Calculated properties

P on Si's site next to interstitial O in 4H-SiC in P63mc (4H polytype, charge 0, spin 1/2, on the hexagonal site of Si, about Cs symmetry, nucleus: C with 4 Si at 1.88 to 1.89 Å, 4.43 Å from the atom with the most spin, mean of 2 alike) was studied in r²SCAN on HSE06 geometries (remark: this charge is never the stable one; in a test radical the isotropic part was over 25% off the all-electron value), where its ¹³C isotropic hyperfine parameter a_iso equals 18.9 MHz and its b(¹³C) (where A∥ = a + 2b) equals 0.92 MHz.